Computed values

According to TASK, an O vacancy near the interface of amorphous Al2O3 on the (001) surface of bixbyite In2O3 (0.0 Å into the bixbyite In2O3 from interface 1, at a site bonded to 1 Al + 2 In) (remark: one site in one model; not converged with the cell's size; the same calculation in HSE06 missed its lab check) has a defect effective U parameter centered on charge state +1 of -0.73 eV.

At the HSE06 level, H_i near the interfaces of the HfO2/SiO2/Si(110) stack (0.1 Å into the amorphous SiO2 from interface 3, the second interface of SiO2 with HfO2, bonded to 1 O at charge +1, bonded to 2 Hf at charge -1) (remark: one site in one model; this method missed its lab check) shows a defect effective U parameter centered on charge state 0 of -2.68 eV.

According to DD-PBE0, N on O's site in amorphous Ga2O3 (at an O site originally bonded to Ga at 1.84 Å, Ga at 1.84 Å, Ga at 1.91 Å) (remark: a learned potential made the glass; not checked against measurements, and a related check on crystals missed; a single hole may be bound too weakly; one site in one model; may include the glass's own relaxation) has an effective correlation energy U of 0.93 eV.

According to HISS, near-interface oxygen vacancy in a-SiO2/a-InGaZnO4 (at a depth of 3.0 Å in amorphous SiO2 from interface 2, 2-fold coordinated by Si) (remark: one site in one model; not converged with the cell's size; the same calculation in HSE06 missed its lab check) has a defect effective U parameter centered on charge state +1 of -3.43 eV.

According to HSE06 (relaxed in HSE06), interstitial O in amorphous In-Ga oxide (In:Ga = 2:1) (at a site where it rests at charge 0 as a peroxide ion, with O bonded to Ga at 2.14 Å, In at 2.24 Å, In at 2.44 Å, and O bonded to Ga at 2.05 Å, In at 2.23 Å, In at 2.40 Å, In at 2.63 Å) (remark: a learned potential made the glass; not checked against measurements, and a related check on crystals missed; one site in one model) has an effective correlation energy U of -0.44 eV.

According to HISS, interstitial O2 in amorphous In-Ga-O (In:Ga = 1:1) (site: beside a void, form at q = 0: triplet O2, metal bonds: none on either O) (remark: a learned potential made the glass; not checked against measurements, and a related check on crystals missed; one site in one model; includes a lasting rearrangement of the glass) has an effective correlation energy U of -0.52 eV.

According to r2SCAN, O_i in a-In-Ga-Zn-O (In:Ga:Zn = 3:1:1) (at a site where it rests at charge 0 as a peroxide ion, with O bonded to In at 2.16 Å, In at 2.19 Å, and O bonded to In at 2.16 Å, In at 2.19 Å, Zn at 2.48 Å) (remark: a learned potential made the glass; not checked against measurements, and a related check on crystals missed; a single hole may be bound too weakly; one site in one model) has an effective correlation energy U of 0.07 eV.

According to HSE06, interstitial O2 in amorphous In-Ga-O (In:Ga = 1:5) (void-adjacent site where it sits as triplet O2 in charge state 0, one O not bonded to any metal, the other bonded to Ga at 2.34 Å) (remark: a learned potential made the glass; not checked against measurements, and a related check on crystals missed; one site in one model) has an effective correlation energy U of 0.74 eV.

According to r2SCAN, substitutional N on the O site in amorphous Ga-Zn-O (Ga:Zn = 1:1) (at an O site with original Ga–O bonds of 1.92 and 1.96 Å and Zn–O bonds of 2.00 and 2.21 Å) (remark: a learned potential made the glass; not checked against measurements, and a related check on crystals missed; a single hole may be bound too weakly; one site in one model; the holes would rather be in the valence band) has an effective correlation energy U of 0.60 eV.

At the r2SCAN level, H_i near the SiO2/Si0.5Ge0.5(001) interface, Si0.5Ge0.5 strained to Si (2.1 Å inside the Si0.5Ge0.5 from interface no. 1, bonded to 2 Si for the +1 charge state, to 1 Si for the -1 charge state) (remark: one site in one model; includes a wider rearrangement of the stack; its depth differs with its charge; the same calculation in HSE06 missed its lab check) shows a defect effective U parameter centered on charge state 0 of -0.30 eV.

At the HSE06 level, an N vacancy near the Si3N4/polar-Al0.25Ga0.75N interfaces (Al0.25Ga0.75N(000-1)/a-Si3N4, N face, interface 2, 4.0 Å into a-Si3N4, site coordinated by 3 Si) (remark: one site in one model; not converged with the cell's size; this method missed its lab check) shows a defect effective U parameter centered on charge state +2 of -1.09 eV.

According to HISS, O_i defect in amorphous In-Ga oxide, cation ratio In:Ga = 3:1 (at a site where it rests at charge 0 as a peroxide ion, with O bonded to In at 2.12 Å, In at 2.13 Å, In at 2.63 Å, and O bonded to In at 2.16 Å, In at 2.41 Å, In at 2.54 Å) (remark: a learned potential made the glass; not checked against measurements, and a related check on crystals missed; a single hole may be bound too weakly; one site in one model) has an effective correlation energy U of -0.87 eV.

At the HSE06 level, a germanium vacancy close to the interface between SiO2 and Si0.75Ge0.25(001) strained to the Si lattice constant (z = 2.1 Å into Si0.75Ge0.25, with z = 0 at interface 1, site surrounded by 1 Ge and 3 Si nearest neighbours) (remark: one site in one model; the defect moves or rebonds away from this site; includes a wider rearrangement of the stack; not converged with the cell's size; this method missed its lab check) shows a defect effective U parameter centered on charge state +1 of 0.08 eV.

At the HISS level, amorphous InGaZnO4 (quenching rate = 3 K/ps) with one O atom replaced by N (O site originally coordinated by Zn (1.97 Å) and three In (2.10, 2.27 and 2.45 Å)) (remark: a learned potential made the glass; not checked against measurements, and a related check on crystals missed; a single hole may be bound too weakly; one site in one model) shows an effective correlation energy U of 0.47 eV.

At the r2SCAN level, N_O in amorphous In-Ga-Zn-O (In:Ga:Zn = 2:3:1) (averaged over sites) (remark: a learned potential made the glass; not checked against measurements, and a related check on crystals missed; a single hole may be bound too weakly) shows an effective correlation energy U of -0.02 eV.

At the DD-PBE0 level, N_O in amorphous In-Ga-Zn-O (In:Ga:Zn = 4:1:1) (O site originally coordinated by Ga (2.07 Å) and three In (2.18, 2.19 and 2.20 Å)) (remark: a learned potential made the glass; not checked against measurements, and a related check on crystals missed; a single hole may be bound too weakly; one site in one model) shows an effective correlation energy U of 0.19 eV.